Simulation summary

According to DFT (PBEsol), tetragonal Na2Zn2SbAs in P-4m2 has a wavenumber of the lowest-lying optical phonon at the Brillouin zone centre (negative if imaginary) of 58.88 1/cm. According to PET-MAD-S 1.6 (machine-learned potential), Ni3ZnO7 in R-3 has a wavenumber of the lowest-lying optical phonon at the Brillouin zone centre (negative if imaginary) of 140.2 1/cm.